DFT results

* hydroxylated α-Al2O3(0001), with 15.3 bridging OH per nm², O atom (in C4H10AlO; bonded to C and Al; accepting an H bond from O) of the adsorbed product of the step O-H* + AlMe2(OiPr) → O-AlMe(OiPr)* + CH4, coverage 0.73 per nm²: HSE06 ΔSCF on r2SCAN+rVV10 geometries (remark: its lab check passed, but had no case like this; the product may have lower forms) binding energy offset of the oxygen 1s photoemission peak from the substrate's own peak 0.40 eV
* wurtzite GaN (P63mc), In on Ga's site next to O on N's site, charge +1, atom: O with 3 Ga at 2.00 to 2.02 Å and 1 In at 2.17 Å, part of the defect: HSE06 ΔSCF on r2SCAN geometries (remark: such values missed their lab check) O 1s core-level binding energy shift relative to substitutional O on the N site in charge state +1 -0.07 eV
* F/a-HfO2 at 6.7 F atoms nm⁻², O atom (bonded to H and C, and to Hf of the surface; donating an H bond to F) of intact adsorbed MeOH, coverage 0.84 per nm²: PBEsol ΔSCF on r2SCAN+rVV10 geometries (remark: not checked against measurements; one small patch, and a learned potential made the glass; the surface is metastable, as it has a lower form; a bond of the surface opens) O 1s XPS chemical shift referenced to gaseous methanol (O bonded to H and C) 0.35 eV
* amorphous Al2O3 on amorphous InGaZn4O7, O atom (bonded to 3 Al at 1.73 to 1.86 Å; 2.7 Å from the defect's centre; 4.4 Å into the amorphous Al2O3 from the interface) at an O vacancy with added H (charge +3; 2.6 Å into the amorphous Al2O3 from the interface) in a stack: r2SCAN ΔSCF on HSE06 geometries (remark: atoms' shifts narrowly missed their lab check; one small model of the interface; includes a wider rearrangement of the stack; atoms move off their sites; the passivant doesn't stay bonded at the defect) defect-induced shift in the O 1s binding energy of the same atom 1.53 eV
* amorphous In-Zn oxide (In:Zn = 5:1), O atom (neighbours In at 2.08 Å (which has 6 O), In at 2.17 Å (6 O), In at 2.28 Å (5 O), In at 2.29 Å (6 O)), defect-free, quenched sample 7: HSE06 ΔSCF on r2SCAN geometries (remark: not checked against measurements; a learned potential made the glass) O 1s BE shift vs. mean O BE of the defect-free film 0.12 eV
* a-SiO2-coated a-InGaZnO4 (model structure 2), O atom (bonded to 2 Ga at 1.88 to 1.94 Å and 1 Zn at 1.93 Å; 2.9 Å from the defect's centre; 3.5 Å into the amorphous InGaZnO4 from the interface) at an O vacancy with added 2 Cl (charge 0; 1.9 Å into the amorphous InGaZnO4 from the interface) in a stack: r2SCAN ΔSCF on HSE06 geometries (remark: atoms' shifts narrowly missed their lab check; one small model of the interface; includes a wider rearrangement of the stack) core-level shift (CLS) of O 1s from its mean binding energy inside the pristine (defect-free) amorphous InGaZnO4 0.31 eV
* amorphous HfO2 on an amorphous InGa3Zn2O8 substrate, O atom (bonded to 3 Hf at 2.01 to 2.17 Å; 3.9 Å from the defect's centre; 3.0 Å into the amorphous HfO2 from the interface) at an O vacancy with added 2 F (charge 0; 0.3 Å into the amorphous HfO2 from the interface) in a stack: HSE06 ΔSCF (remark: atoms' shifts narrowly missed their lab check; one small model of the interface) defect-induced shift in the O 1s binding energy of the same atom -0.59 eV
* hydroxylated hexagonal La2O3(0001), with 10.0 OH per nm², surface O atom (bonded to 5 La; 3.3 Å below the adsorbate-free surface's top heavy atom; one of 2 alike) beside reacted H2S (split into SH (on La) and H (on O)), coverage 0.83 per nm²: HSE06 ΔSCF on r2SCAN+rVV10 geometries (remark: its lab check passed, but had no case like this; one of several forms of this termination; the surface is metastable, as it has a lower form; the substrate's O line converged slowly; other products may be lower; a little less sure, as it converged slowly) binding energy offset of the oxygen 1s photoemission peak from the substrate's own peak -0.22 eV
* amorphous In-Ga-Zn-O (In:Ga:Zn = 3:1:2), O atom (neighbours Ga at 1.85 Å (which has 4 O), Zn at 1.92 Å (3 O), In at 2.05 Å (5 O), Zn at 2.49 Å (6 O); 2.87 Å from the defect) at an O vacancy holding one H (charge +1; as H on metal; the missing O was bonded to 1 In and 2 Zn; nearest metals Zn at 1.9 Å, Zn at 2.0 Å, In at 2.1 Å, In at 3.3 Å and Ga at 3.4 Å): LAK ΔSCF on r2SCAN geometries (remark: not checked against measurements; a learned potential made the glass; without the cell's charged background, about 0.2 eV higher per unit of positive charge) O 1s BE shift vs. mean O BE of the defect-free film 0.59 eV
* amorphous In-Ga oxide (In:Ga = 1:5), O atom (neighbours Ga at 1.83 Å (which has 4 O), Ga at 1.92 Å (5 O), In at 2.14 Å (5 O); 2.6 Å from the defect) at an O vacancy holding one H (charge +1; as H on metal; the missing O was bonded to 1 In and 2 Ga; nearest metals Ga at 2.0 Å, In at 2.1 Å, Ga at 3.0 Å, Ga at 3.1 Å and Ga at 3.6 Å): LAK ΔSCF on r2SCAN geometries (remark: not checked against measurements; a learned potential made the glass; without the cell's charged background, about 0.2 eV higher per unit of positive charge) O 1s BE shift vs. mean O BE of the defect-free film 0.51 eV
* amorphous Al2O3 on amorphous SiO2, O atom (bonded to 2 Al at 1.71 to 1.76 Å with an angle of 128°; 3.6 Å from the defect's centre; 3.6 Å into the amorphous Al2O3 from the other interface) at an O vacancy (charge -2; 4.4 Å into the amorphous Al2O3 from the interface) in a stack: HSE06 ΔSCF (remark: atoms' shifts narrowly missed their lab check; one small model of the interface; includes a wider rearrangement of the stack) defect-induced shift in the O 1s binding energy of the same atom -2.47 eV
* amorphous Ga-Zn-O with Ga:Zn = 1:5, O atom (neighbours Zn at 1.95 Å (which has 4 O), Zn at 1.97 Å (4 O), Zn at 1.98 Å (4 O), Zn at 1.99 Å (4 O)), defect-free, quenched sample 4: r2SCAN ΔSCF (remark: not checked against measurements; a learned potential made the glass) O 1s BE shift vs. mean O BE of the defect-free film -0.05 eV
* amorphous In-Ga-O with In:Ga = 2:1, O atom (neighbours In at 2.09 Å (which has 4 O), In at 2.11 Å (6 O), In at 2.29 Å (5 O), In at 2.49 Å (7 O); 2.86 Å from the defect) at an O vacancy holding two H (charge 0; as two H on metals; the missing O was bonded to 2 In and 2 Ga; nearest metals In at 1.9 Å, Ga at 2.1 Å, In at 2.1 Å, Ga at 2.9 Å and Ga at 3.4 Å): r2SCAN ΔSCF (remark: not checked against measurements; a learned potential made the glass; includes a lasting rearrangement of the glass) O 1s BE shift vs. mean O BE of the defect-free film -0.84 eV
* amorphous ZrO2 on an amorphous Al2O3 substrate, O atom (bonded to 3 Zr at 1.96 to 2.27 Å; 1.7 Å from the defect's centre; 0.5 Å into the amorphous ZrO2 from the interface) at an O vacancy (charge +2; 0.9 Å into the amorphous Al2O3 from the interface) in a stack: HSE06 ΔSCF (remark: atoms' shifts narrowly missed their lab check; one small model of the interface; includes a wider rearrangement of the stack; atoms move off their sites) defect-induced shift in the O 1s binding energy of the same atom 0.90 eV
* amorphous Al2O3 on amorphous InGaZnO4, O atom (bonded to 3 Al at 1.78 to 1.84 Å; 2.4 Å from the defect's centre; 5.3 Å into the amorphous Al2O3 from the other interface) at an O vacancy (charge 0; 5.1 Å into the amorphous Al2O3 from the interface) in a stack: PBEsol ΔSCF on HSE06 geometries (remark: atoms' shifts narrowly missed their lab check; one small model of the interface) core-level shift (CLS) of O 1s from its mean binding energy inside the pristine (defect-free) amorphous Al2O3 0.07 eV, O 1s core-level shift in the initial-state approximation, relative to the average for atoms inside the amorphous Al2O3 in the absence of the defect 0.37 eV, core-hole screening part of the oxygen 1s XPS peak shift from the mean position inside the defect-free amorphous Al2O3 layer -0.30 eV
* amorphous HfO2 on an amorphous Al2O3 substrate, O atom (bonded to 4 Hf at 2.00 to 2.37 Å; 2.2 Å from the defect's centre; 2.2 Å into the amorphous HfO2 from the interface) at an O vacancy (charge 0; 0.5 Å into the amorphous HfO2 from the interface) in a stack: PBEsol ΔSCF on HSE06 geometries (remark: atoms' shifts narrowly missed their lab check; one small model of the interface) defect-induced shift in the O 1s binding energy of the same atom 0.40 eV, O 1s ΔBE, initial-state part (with defect minus without, same atom) 0.40 eV, ΔEB^final(O 1s), screening term only, vs. the same atom without the defect 0.00 eV
* amorphous In-Zn oxide (In:Zn = 1:3), O atom (of those within 4 Å) whose 1s level changes most at an O vacancy (charge 0): HSE06 ΔSCF on r2SCAN geometries (remark: not checked against measurements; a learned potential made the glass; most sites may ionize in a larger cell; some sites aren't minima in HSE06; some sites include a lasting rearrangement of the glass) O 1s ⟨ΔEb⟩ over 27 sites (zero at the mean O binding energy of the film without defects) -0.05 eV, Eb(O 1s, lowest of 27 sites) − Eb(O 1s, defect-free film mean) -0.89 eV, highest O 1s core-level shift among 27 sites, relative to the mean O 1s binding energy of the defect-free film 0.83 eV, 1σ of the O 1s CLS (N = 27 sites) 0.36 eV, O 1s core-level binding energy shift relative to the O average in the defect-free film, averaged over the 3 sites bonded to 2 In and 2 Zn -0.21 eV, O 1s core-level binding energy shift relative to the O average in the defect-free film, averaged over the 4 sites bonded to 3 In and 1 Zn -0.31 eV
* amorphous HfO2 on an amorphous In2O3 substrate, O atom (bonded to 4 In at 2.10 to 2.17 Å; 3.0 Å from the defect's centre; 2.4 Å into the amorphous In2O3 from the interface) at an O vacancy with added N (charge -1; at the interface) in a stack: r2SCAN ΔSCF on HSE06 geometries (remark: atoms' shifts narrowly missed their lab check; one small model of the interface) core-level shift (CLS) of O 1s from its mean binding energy inside the pristine (defect-free) amorphous In2O3 -0.73 eV
* amorphous Al2O3 on an amorphous InGa3Zn2O8 substrate, O atom (bonded to 2 Al at 1.76 to 1.78 Å and 1 Ga at 1.85 Å; 2.0 Å from the defect's centre; 0.5 Å into the amorphous Al2O3 from the interface) at an O vacancy (charge +2; 1.9 Å into the amorphous Al2O3 from the interface) in a stack: PBEsol ΔSCF on HSE06 geometries (remark: atoms' shifts narrowly missed their lab check; one small model of the interface) defect-induced shift in the O 1s binding energy of the same atom 0.91 eV, O 1s ΔBE, initial-state part (with defect minus without, same atom) 0.92 eV, ΔEB^final(O 1s), screening term only, vs. the same atom without the defect -0.01 eV
* rutile TiO2 (P42/mnm), Mo on Ti's site, charge +2, atom: O with 1 Mo at 1.84 Å and 2 Ti at 2.10 to 2.12 Å, 1.8 Å from the defect: r2SCAN ΔSCF (remark: such values missed their lab check) ΔEB(O 1s) relative to the perfect crystal 0.58 eV, initial-state term of ΔEB(O 1s) (defective minus perfect crystal) 0.74 eV, final-state contribution to the O 1s core-level shift relative to the perfect crystal -0.16 eV
* amorphous Ga-Zn-O with Ga:Zn = 2:1, O atom (of a hydroxyl; neighbours Ga at 2.00 Å (which has 4 O), Zn at 2.01 Å (4 O), Ga at 2.19 Å (3 O); H at 1.008 Å; 1.01 Å from the defect) at interstitial H (charge -1; as a hydroxyl; nearest metals Ga at 2.5 Å, Zn at 2.5 Å, Ga at 2.5 Å, Ga at 2.7 Å and Ga at 2.8 Å): LAK ΔSCF on r2SCAN geometries (remark: a learned potential made the glass; metals trap two of the electrons; without the cell's charged background, about 0.2 eV higher per unit of positive charge) O 1s BE shift vs. mean O BE of the defect-free film 1.39 eV
* HfO2/SiO2 on Si(001), O atom (bonded to 3 Hf at 2.05 to 2.08 Å; 1.4 Å from the defect's centre; 2.6 Å into the amorphous HfO2 from the SiO2/HfO2 interface nearest the channel's upper face) at an O vacancy (charge 0; 1.6 Å into the amorphous HfO2 from the SiO2/HfO2 interface nearest the channel's upper face) in a stack: r2SCAN ΔSCF on HSE06 geometries (remark: atoms' shifts narrowly missed their lab check; one small model of the interface; atoms move off their sites; the defect has rebonded away from its first site; without the defect, a final state kept from drawing electrons into an empty level) defect-induced shift in the O 1s binding energy of the same atom 0.00 eV
* C-type scandia, complex formed by a Mg-for-Sc substitution and a Mg-for-Sc substitution, charge 0, on the Sc site with 6 O at 2.08 to 2.16 Å and the Sc site with 6 O at 2.12 Å, atom: O with 1 O at 1.53 Å, 2 Mg at 2.04 to 2.34 Å and 1 Sc at 2.29 Å, 2.0 Å from the defect: r2SCAN ΔSCF (remark: such values missed their lab check; less sure, as charge may have moved towards the hole) ΔEB(O 1s) relative to the perfect crystal 2.26 eV, final-state contribution to the O 1s core-level shift relative to the perfect crystal 0.13 eV
* HfO2 on Si(001), O atom (bonded to 1 B at 1.33 Å and 1 Si at 1.66 Å with an angle of 145°; bonded to the added B; 0.3 Å into the Si from the interface) at a Si dangling bond (backed by two Si and one O) with B in place of the Si (charge 0; 1.1 Å into the Si from the interface) in a stack: HSE06 ΔSCF (remark: atoms' shifts narrowly missed their lab check; one small model of the interface; includes this model's interface dipole) core-level shift (CLS) of O 1s from its mean binding energy inside the pristine (defect-free) amorphous HfO2 1.15 eV